Simulation summary

PBEsol+U+V (each end's U and V by linear response) gives LiCoPO4 [Pnma] (element: Li) an average voltage for full Li extraction (PBEsol+U+V) of 4.55 V. PBEsol+U+V (each end's U and V by linear response) gives triplite lithium iron fluorosulphate (element: Li) an average voltage for full Li extraction (PBEsol+U+V) of 4.21 V.